{"compound": "a-HfO2 with an OH site density of 6.7 sites/nm²", "system": "bis(2,4-dimethylpentadienyl)ruthenium adsorbed, 1.19 nm² cell", "method": "r2SCAN+rVV10", "remark": "one patch of a glass that a learned potential made", "change in the cell's dipole moment on adsorption (positive if its positive end points outward) [e Å]": 0.19, "zero-point correction to the adsorption energy [eV]": 0.04, "harmonic entropy of adsorption (250 °C, 1 bar) [J/(mol K)]": -190}
{"compound": "non-crystalline Si3N4 with 4.3 surface NH2 and 4.3 surface NH per square nanometer", "system": "H2O adsorbed on a full inhibitor layer of benzotriazole (bound by benzotriazole + NH2* → C6H4N3* + NH3; 3.4 per nm²), 1.16 nm² cell", "method": "r2SCAN+rVV10", "remark": "one patch of a glass that a learned potential made; the slab has a lower form", "change in the cell's dipole moment on adsorption (positive if its positive end points outward) [e Å]": 0.00, "zero-point correction to the adsorption energy [eV]": 0.10, "harmonic entropy of adsorption (250 °C, 1 bar) [J/(mol K)]": -138}
{"compound": "a-SiO2 with an OH site density of 4.1 sites/nm²", "system": "tris(dimethylamino)silane adsorbed, 1.45 nm² cell", "method": "r2SCAN+rVV10", "remark": "one patch of a glass that a learned potential made; the slab has a lower form", "change in the cell's dipole moment on adsorption (positive if its positive end points outward) [e Å]": 0.50, "zero-point correction to the adsorption energy [eV]": 0.09, "harmonic entropy of adsorption (250 °C, 1 bar) [J/(mol K)]": -226}
{"compound": "Al2O3 (amorphous, 7.2 surface F per nm²)", "system": "MoF6 adsorbed, 1.11 nm² cell", "method": "r2SCAN+rVV10", "remark": "a lower, reacted state exists; includes a rearrangement of the surface; one patch of a glass that a learned potential made; the slab has a lower form", "change in the cell's dipole moment on adsorption (positive if its positive end points outward) [e Å]": -0.11, "zero-point correction to the adsorption energy [eV]": 0.06, "harmonic entropy of adsorption (250 °C, 1 bar) [J/(mol K)]": -191}
{"compound": "bare Mo(110) surface", "system": "H2O adsorbed on a full inhibitor layer of aniline (bound by aniline → C6H6N* + ½ H2; 2.6 per nm²), 1.54 nm² cell", "method": "r2SCAN+rVV10", "change in the cell's dipole moment on adsorption (positive if its positive end points outward) [e Å]": 0.26, "change in work function on adsorption [eV]": -0.31, "zero-point correction to the adsorption energy [eV]": 0.05, "harmonic entropy of adsorption (250 °C, 1 bar) [J/(mol K)]": -102}
{"compound": "bare Ru(0001) surface", "system": "chlorotrimethylsilane adsorbed, 1.01 nm² cell", "method": "r2SCAN+rVV10", "change in the cell's dipole moment on adsorption (positive if its positive end points outward) [e Å]": 0.73, "change in work function on adsorption [eV]": -1.32, "zero-point correction to the adsorption energy [eV]": -0.02, "harmonic entropy of adsorption (250 °C, 1 bar) [J/(mol K)]": -149}
{"compound": "clean (100) surface of TiN", "system": "pentakis(dimethylamido)tantalum adsorbed, 1.16 nm² cell", "method": "r2SCAN+rVV10", "remark": "crowded by its periodic images", "change in the cell's dipole moment on adsorption (positive if its positive end points outward) [e Å]": 0.11, "change in work function on adsorption [eV]": -0.21, "zero-point correction to the adsorption energy [eV]": 0.15, "harmonic entropy of adsorption (250 °C, 1 bar) [J/(mol K)]": -304}